First-principles data

crystal	symmetry	functional	ΔE$_{mix}$ vs. R$\bar{3}$m RbTlI$_{2}$ and R$\bar{3}$m KTlI$_{2}$ [meV atom⁻¹]
KRb2Tl3I6	C2/m	HSE06	0.799